crystal & symmetry & case & method & remark & substitution energy [eV] \\
\hline
Hf3O & R-3c & selenium dopant on an oxygen site, substituted fraction x = 1/8 & DFT-r2SCAN & - & 5.52 \\
ThNi & Pnma & Cu substituting for Ni (site 2 of 2), 1 in 16 & r²SCAN+rVV10 & doubtful: it includes the strain energy of another functional's geometry & 0.53 \\